Simulation summary

WC gives a (0001)-oriented surface of rhombohedral EuOF (12.8 Å thick film) (remark: doubtful: it includes the strain energy of another functional's geometry) a surface energy γ of 1.02 J m⁻².